Simulation summary

Task: estimate the a collision-limit estimate on ωB97M(2)//PBE0-D3(BJ) with Lindemann falloff result for the gas-phase reaction Al(CH3)2Cl → Al(CH3)2 + Cl (remark: not checked against measurements).
Answer: upper bound on the rate constant as log10(k/s⁻¹), 300 °C, 100 Pa N2 -30.6

Task: estimate the a collision-limit estimate on ωB97M-V//PBE0-D3(BJ) with Lindemann falloff result for the gas-phase reaction Mo((CH3)3CN)2(N(CH3)2)2 → Mo(CH3C(CH3)N)((CH3)3CN)(N(CH3)2)2 + CH3 (remark: not checked against measurements).
Answer: upper bound on the rate constant as log10(k/s⁻¹), 300 °C, 100 Pa N2 -3.5

Q: What does a collision-limit estimate on ωB97M-V//PBE0-D3(BJ) with Lindemann falloff give for the gas-phase reaction Al(N(CH3)2)2(dmap) → Al(N(CH3)2)(dmap) + N(CH3)2 (dmap: 1-dimethylamino-2-propoxide) (remark: not checked against measurements)?
A: The upper bound on the rate constant as log10(k/s⁻¹), 300 °C, 100 Pa N2 is -17.1.

Task: estimate the a collision-limit estimate on r²SCAN-D4//PBE0-D3(BJ) with Lindemann falloff result for the gas-phase reaction TaCp(CO)4 → Ta(CO)4 + Cp (remark: not checked against measurements).
Answer: upper bound on the rate constant as log10(k/s⁻¹), 300 °C, 100 Pa N2 -23.7

Q: What does transition-state theory on ωB97M-V//PBE0-D3(BJ) with Lindemann falloff give for the gas-phase reaction SiH3N(C(CH3)(NCH3))(CH3) → HMe-amd + SiH2 (HMe-amd: N,N'-dimethylacetamidine) (remark: this method missed its lab check on main-group rates; the saddle lies below the separated products)?
A: The upper bound on the rate constant as log10(k/s⁻¹), 300 °C, 100 Pa N2 is -6.2.

Q: What does a collision-limit estimate on PBE0-D3(BJ) with Lindemann falloff give for the gas-phase reaction Al(CH3CH(CH2)CH3)2(EtCp) → Al(CH3CH(CH2)CH3)2 + EtCp (remark: not checked against measurements)?
A: The upper bound on the rate constant as log10(k/s⁻¹), 300 °C, 100 Pa N2 is -8.7.

Task: estimate the a collision-limit estimate on PBE0-D3(BJ) with Lindemann falloff result for the gas-phase reaction AlH2(CH3) → AlH(CH3) + H (remark: not checked against measurements).
Answer: upper bound on the rate constant as log10(k/s⁻¹), 300 °C, 100 Pa N2 -14.2

Task: estimate the a collision-limit estimate on ωB97M-V//PBE0-D3(BJ) with Lindemann falloff result for the gas-phase reaction Al(CH3)2F → Al(CH3)F + CH3 (remark: not checked against measurements).
Answer: upper bound on the rate constant as log10(k/s⁻¹), 300 °C, 100 Pa N2 -14.7

Task: estimate the a collision-limit estimate on CCSD(T)//PBE0-D3(BJ) with Lindemann falloff result for the gas-phase reaction TiF4 → TiF3 + F (remark: not checked against measurements).
Answer: upper bound on the rate constant as log10(k/s⁻¹), 300 °C, 100 Pa N2 -33.1

Q: What does a collision-limit estimate on r²SCAN-D4//PBE0-D3(BJ) with Lindemann falloff give for the gas-phase reaction Cu(hfac)(vtms) → Cu(vtms) + hfac (hfac: hexafluoroacetylacetonate, vtms: vinyltrimethylsilane, SiC5H12) (remark: not checked against measurements)?
A: The upper bound on the rate constant as log10(k/s⁻¹), 300 °C, 100 Pa N2 is -24.4.

Q: What does a collision-limit estimate on r²SCAN-D4//PBE0-D3(BJ) with Lindemann falloff give for the gas-phase reaction Ta((CH3)3CN)(N(CH3)2)3 → Ta(CH3C(CH3)N)(N(CH3)2)3 + CH3 (remark: not checked against measurements)?
A: The upper bound on the rate constant as log10(k/s⁻¹), 300 °C, 100 Pa N2 is -4.0.

Task: estimate the a collision-limit estimate on PBE0-D3(BJ) with Lindemann falloff result for the gas-phase reaction AlHI2 → AlI2 + H (remark: not checked against measurements).
Answer: upper bound on the rate constant as log10(k/s⁻¹), 300 °C, 100 Pa N2 -15.7

Task: estimate the a collision-limit estimate on CCSD(T)//PBE0-D3(BJ) with Lindemann falloff result for the gas-phase reaction SiF3CH3 → SiF3CH2 + H (remark: not checked against measurements).
Answer: upper bound on the rate constant as log10(k/s⁻¹), 300 °C, 100 Pa N2 -21.5

Task: estimate the a collision-limit estimate on ωB97M-V//PBE0-D3(BJ) with Lindemann falloff result for the gas-phase reaction cod → cyclo[CH2CH2CHCHCH2CHCHCH] + H (cod: 1,5-cyclooctadiene) (remark: not checked against measurements).
Answer: upper bound on the rate constant as log10(k/s⁻¹), 300 °C, 100 Pa N2 -15.1

Task: estimate the a collision-limit estimate on PBE0-D3(BJ) with Lindemann falloff result for the gas-phase reaction Rh(EtCp)(chd) → Rh(cyclo[CH2CHCHCHCHCH])(EtCp) + H (chd: 1,3-cyclohexadiene) (remark: not checked against measurements).
Answer: upper bound on the rate constant as log10(k/s⁻¹), 300 °C, 100 Pa N2 -13.1

Task: estimate the a collision-limit estimate on ωB97M(2)//PBE0-D3(BJ) with Lindemann falloff result for the gas-phase reaction Al(CH2CHCH2)(N(CH3)2)2 → Al(CH2CHCH2)(N(CH3)2) + N(CH3)2 (remark: not checked against measurements).
Answer: upper bound on the rate constant as log10(k/s⁻¹), 300 °C, 100 Pa N2 -16.5

Task: estimate the transition-state theory on PBE0-D3(BJ) with Lindemann falloff result for the gas-phase reaction RuO3 → RuO + O2 (remark: the same calculation in ωB97M-V missed its lab check on main-group rates; the saddle lies below the separated products; spin-orbit coupling is treated only roughly; the products need a change of spin).
Answer: upper bound on the rate constant as log10(k/s⁻¹), 300 °C, 100 Pa N2 -21.7

Q: What does a collision-limit estimate on ωB97M(2)//PBE0-D3(BJ) with Lindemann falloff give for the gas-phase reaction SiCl3N(CH3)2 → SiCl3NCH3 + CH3 (remark: not checked against measurements)?
A: The upper bound on the rate constant as log10(k/s⁻¹), 300 °C, 100 Pa N2 is -14.4.

Q: What does a collision-limit estimate on CCSD(T)//PBE0-D3(BJ) with Lindemann falloff give for the gas-phase reaction MoH2Cp2 → MoHCp2 + H (remark: not checked against measurements)?
A: The upper bound on the rate constant as log10(k/s⁻¹), 300 °C, 100 Pa N2 is -9.2.

Q: What does a collision-limit estimate on PBE0-D3(BJ) with Lindemann falloff give for the gas-phase reaction MoH2Cp2 → MoH2Cp + Cp (remark: not checked against measurements; a ground state's spin is unsure; the products need a change of spin)?
A: The upper bound on the rate constant as log10(k/s⁻¹), 300 °C, 100 Pa N2 is -20.8.

Q: What does a collision-limit estimate on ωB97M-V//PBE0-D3(BJ) with Lindemann falloff give for the gas-phase reaction Al(CH3CH(CH2)CH3)2(acac) → Al(CH3CH(CH2)CH3)(acac) + CH3CH(CH2)CH3 (acac: acetylacetonate) (remark: not checked against measurements)?
A: The upper bound on the rate constant as log10(k/s⁻¹), 300 °C, 100 Pa N2 is -7.8.

Task: estimate the a collision-limit estimate on ωB97M-V//PBE0-D3(BJ) with Lindemann falloff result for the gas-phase reaction WO2F → WOF + O (remark: not checked against measurements).
Answer: upper bound on the rate constant as log10(k/s⁻¹), 300 °C, 100 Pa N2 -46.8

Q: What does a collision-limit estimate on ωB97M(2)//PBE0-D3(BJ) with Lindemann falloff give for the gas-phase reaction Al(N(CH3)2)2(MeCp) → Al(N(CH3)2)2 + MeCp (remark: not checked against measurements)?
A: The upper bound on the rate constant as log10(k/s⁻¹), 300 °C, 100 Pa N2 is -8.3.

Q: What does a collision-limit estimate on ωB97M-V//PBE0-D3(BJ) with Lindemann falloff give for the gas-phase reaction C2H2 → CHC + H (remark: not checked against measurements)?
A: The upper bound on the rate constant as log10(k/s⁻¹), 300 °C, 100 Pa N2 is -38.5.